crystal	case	functional	remark	result
transition state in the aqueous oxidation of the Si-H bond of Si(SiH3)3-H (a cluster model of silicon) by peracetic acid with HF	3 further explicit waters, etchant at 1 mol/L, its parts already together, one-step oxidation; at this point: Si-O forms, H-O forms, Si-H breaks, O-O breaks and 4 H transfers	ωB97M-V/SMD//B3LYP-D4	probably too high, as this functional overestimates saddles with a long O-O bond	Si-H Wiberg bond order (bond to the leaving group) 0.62; net atomic charge of the silicon centre from intrinsic atomic orbitals 0.04 e; IAO atomic charge on the departing H atom 0.02 e; Wiberg bond index (WBI) for the incipient Si–O bond 0.12
second transition state in the aqueous cleavage of the Si-H bond of SiH(SiH3)2-H (a cluster model of silicon) by water	4 further explicit waters, in pure water, associative path; at this point: Si-H breaks and 2 H transfers	ωB97M-V/SMD//B3LYP-D4	-	Si-H Wiberg bond order (bond to the leaving group) 0.53; net atomic charge of the silicon centre from intrinsic atomic orbitals 0.50 e; IAO atomic charge on the departing H atom -0.32 e
second transition state in the aqueous cleavage of the Si-H bond of Si(OSiH3)3-H (a cluster model of silicon's native oxide) by water (helped by F⁻)	3 further explicit waters, etchant at 1 mol/L, associative path; at this point: Si-H breaks and H transfer	ωB97M-V/SMD//B3LYP-D4	-	Si-H Wiberg bond order (bond to the leaving group) 0.35; net atomic charge of the silicon centre from intrinsic atomic orbitals 1.78 e; IAO atomic charge on the departing H atom -0.28 e
first transition state in the aqueous cleavage of the Si-H bond of SiH(SiH3)2-H (a cluster model of silicon) by HF2⁻	6 further explicit waters, etchant at 1 mol/L, associative path; at this point: Si-F forms	ωB97M-V/SMD//B3LYP-D4	-	Si-H Wiberg bond order (bond to the leaving group) 0.94; net atomic charge of the silicon centre from intrinsic atomic orbitals 0.37 e; IAO atomic charge on the departing H atom -0.14 e; Wiberg bond index (WBI) for the incipient Si–F bond 0.15
second transition state in the aqueous oxidation of the Si-H bond of Si(OH)F2-H by peracetic acid	3 further explicit waters, etchant at 1 mol/L, multistep oxidation; at this point: H transfer	ωB97M-V/SMD//B3LYP-D4	-	Si-H Wiberg bond order (bond to the leaving group) 0.83; net atomic charge of the silicon centre from intrinsic atomic orbitals 1.72 e; IAO atomic charge on the departing H atom -0.24 e
intermediate in the aqueous oxidation of the Si-H bond of Si(SiH3)3-H (a cluster model of silicon) by HO2⁻	3 further explicit waters, etchant at 1 mol/L, multistep oxidation; at this point: adduct	ωB97M-V/SMD//B3LYP-D4	-	Si-H Wiberg bond order (bond to the leaving group) 0.71; net atomic charge of the silicon centre from intrinsic atomic orbitals 0.23 e; IAO atomic charge on the departing H atom -0.28 e; WBI(Si–O, new bond) 0.32
transition state in the aqueous cleavage of the Si-H bond of Si(SiH3)3-H (a cluster model of silicon) by F⁻	3 further explicit waters, etchant at 1 mol/L, direct path with no adduct; at this point: Si-F forms, Si-H breaks and H transfer	ωB97M-V/SMD//B3LYP-D4	-	Si-H Wiberg bond order (bond to the leaving group) 0.07; net atomic charge of the silicon centre from intrinsic atomic orbitals 0.49 e; IAO atomic charge on the departing H atom -0.16 e; Wiberg bond index (WBI) for the incipient Si–F bond 0.54
second transition state in the aqueous cleavage of the Si-H bond of Si(SiH3)3-H (a cluster model of silicon) by OH⁻	3 further explicit waters, etchant at 1 mol/L, associative path; at this point: Si-H breaks and H transfer	ωB97M-V/SMD//B3LYP-D4	-	Si-H Wiberg bond order (bond to the leaving group) 0.14; net atomic charge of the silicon centre from intrinsic atomic orbitals 0.47 e; IAO atomic charge on the departing H atom -0.28 e